Simulation summary

Crystal & Space group & Case & Functional & Remark & Result \\
\hline
monoclinic AgInO(SO$_{4}$) & C2/c, no. 15 & (110) surface plane, O termination above AgOS, from the bulk band edges & HSE06 & - & E$_{vac}$ − E$_{VBM}$ 8.11 eV \\
rock-salt BaSe & Fm-3m & F on Se's site, in the growth that favours it most & r2SCAN+rVV10 with HSE06 band edges & - & defect formation enthalpy with the Fermi energy at midgap -0.34 eV \\
orthorhombic MgCdTe$_{2}$ & Pmn2$_{1}$, no. 31 & interstitial cadmium (Cd$_{i}$) & HSE06 & further charges may be stable & (+/2+) charge transition level above the VBM 0.95 eV; (+/2+) charge transition level below the CBM 1.40 eV; (0/+) charge transition level above the VBM 1.40 eV; (0/+) charge transition level below the CBM 0.95 eV \\
tetragonal ZnAl$_{2}$GeN$_{4}$ & I-42m, no. 121 & nitrogen-site vacancy (V$_{N}$), equilibrated with the crystal's decomposition phases & r2SCAN with HSE06 band edges & - & formation energy at the VBM for charge state +3 -0.29 eV; formation energy at the VBM for charge state +2 0.08 eV; formation energy at the VBM for charge state +1 0.63 eV; formation energy at the VBM for charge state 0 4.05 eV; formation energy at the VBM for charge state -1 8.00 eV; formation energy at the VBM for charge state -2 12.81 eV \\
V2C & Pnma & (001) surface, ending in V over half a plane of V and C & r2SCAN & - & work function 3.82 eV \\
gallium mononitride (GaN) & - & boron–boron complex (B$_{Ga}$–B$_{Ga}$) & HSE06 & - & M$_{tot}$ (q = +1) 1 μ_B; M$_{tot}$ (q = 0) 0 μ_B \\
trigonal InSiSe$_{3}$ & P-31m, no. 162 & phosphorus incorporated on the selenium sublattice (P$_{Se}$), in the growth limit that most favours this defect & r2SCAN+rVV10 with HSE06 band edges & - & defect formation enthalpy with the Fermi energy at midgap 1.25 eV \\
triclinic AgPdF$_{6}$ & P-1, no. 2 & silver–palladium anti-site defect pair, charge: 0 & r2SCAN & - & ΔE for site exchange of a nearby atom pair 1.40 eV \\
tetragonal Sc$_{4}$Pt$_{5}$In & P4/mmm, no. 123 & (101) surface plane, half a layer of ScPt termination above PtIn and, on the other side, half a layer of ScPt termination above ScPt, ScPt and ScPt & r2SCAN & - & surface energy averaged over both terminations 1.67 J/m^2; average isotropic surface stress (positive = tensile) 1.2 N/m \\
rhombohedral Ba$_{2}$Ni$_{2}$Rh & R-3m, no. 166 & - & r2SCAN+rVV10 & - & ΔE$_{f}$ -0.10 eV atom⁻¹ \\
tetragonal ZnIn$_{2}$SnP$_{4}$ & I-42m, no. 121 & zirconium incorporated on the indium sublattice (Zr$_{In}$) & r2SCAN with HSE06 band edges & further charges may be stable & (0/+) charge transition level above the VBM 1.12 eV; (0/+) charge transition level below the CBM 0.33 eV \\
2H-tungsten(IV) selenide & - & scandium incorporated on the tungsten sublattice (Sc$_{W}$) & DD-RSH-CAM & further charges may be stable & (−/0) charge transition level above the VBM 0.48 eV; (−/0) charge transition level below the CBM 1.04 eV; (2−/−) charge transition level above the VBM 0.91 eV; (2−/−) charge transition level below the CBM 0.60 eV \\